Simulation summary

HSE06 predicts that SrCa5Ga4P8 [C2, #5] has a ΔH_mix relative to Sr3Ga2P4 (C2/c) and Ca3Ga2P4 (C2/c) of 15.84 meV atom⁻¹.